{"compound": "SiC", "space_group": "P63mc", "system": "O on Si's site at the single Shockley stacking fault (4,2) on (0001), 6H polytype, Zhdanov numbers counted towards the Si face, charge 0", "method": "r2SCAN meta-GGA", "magnetic moment of O (on the site nearest the fault plane) [μB]": 0.00, "magnetic moment of O (far from the fault) [μB]": 0.00}